Calculated properties

When Nb₃N₄ in C2/m (spin-paired calculation) is calculated with DFT (r2SCAN), the ΔHf is -1.17 eV per atom.